compound, case, theory, remark, isotropic ⁸⁹Y hyperfine coupling a [MHz], axial ⁸⁹Y hyperfine coupling b (A∥ = a + 2b) [MHz]
monoclinic ZrO₂, "Y–Mg complex (Y_Zr–Mg_Zr), charge 0, spin 1/2, about C1 symmetry, nucleus: Y with 7 O at 2.17 to 2.40 Å, part of the defect, 3.23 Å from the atom with the most spin", PBEsol on HSE06 geometries, the isotropic part lacks core polarization, -0.99, -0.83
cubic Y₂O₃, "N–F complex (N_O–F_O), charge -1, spin 1/2, about C1 symmetry, nucleus: Y with 6 O at 2.24 to 2.38 Å, 3.82 Å from the atom with the most spin", PBEsol on HSE06 geometries, "hardly checked against measurements for such a metal; this charge is never the stable one; the orbital term is left out, and may be large; the isotropic part lacks core polarization", -26.4, -2.53